Computed values

compound, case, method, remark, quadrupole coupling C_Q of ⁷¹Ga [MHz]
amorphous InGaZnO4, "Ga atom (bonded to 4 O at 1.82 to 1.91 Å), defect-free, quenched sample 2", HSE06 on r2SCAN geometries, "such values missed their lab check; a learned potential made the glass; the sign means little, as η is near 1", 8.9